With r2SCAN+D3(BJ), we obtain for MoWS<sub>4</sub> (space group P-6m2) a Γ-point frequency of the computational cell's topmost phonon branch of 474.4 cm^-1.
Calculations on Cs<sub>2</sub>BrIF<sub>2</sub> (space group I4mm) with r²SCAN yield a Γ-point frequency of the computational cell's topmost phonon branch of 263.4 cm^-1.
With rVV10, we obtain for InCl2Br (space group C2/m) a Γ-point frequency of the computational cell's topmost phonon branch of 263.2 cm^-1.
With r²SCAN, we obtain for MgCd2SeTe2 (space group Imm2) a Γ-point frequency of the computational cell's topmost phonon branch of 265.6 cm^-1.
Calculations on orthorhombic ZnGeN2 (space group Pna21) with r²SCAN yield a Γ-point frequency of the computational cell's topmost phonon branch of 785.1 cm^-1.
Calculations on Ba<sub>2</sub>HfZrSi<sub>2</sub>O<sub>10</sub> (space group P-1) with MACE-MPA-0 (machine-learned potential) yield a Γ-point frequency of the computational cell's topmost phonon branch of 895.0 cm^-1.
Calculations on wurtzite-stannite copper cadmium germanium sulfide with PET-OMat-S (machine-learned potential) yield a Γ-point frequency of the computational cell's topmost phonon branch of 366.0 cm^-1.
Calculations on Ga<sub>3</sub>Al<sub>3</sub>Te<sub>2</sub>SeS<sub>3</sub> (space group P31m) with r2SCAN+D3(BJ) yield a Γ-point frequency of the computational cell's topmost phonon branch of 416.3 cm^-1 and an enthalpy of mixing ΔH<sub>mix</sub> from the P3m1 end members GaAlTeS and GaAlSeS of -1.680 meV/atom.